Ti2Sc3K3O10 [Cmcm]
functional: r2SCAN+rVV10
bulk modulus B: 85 GPa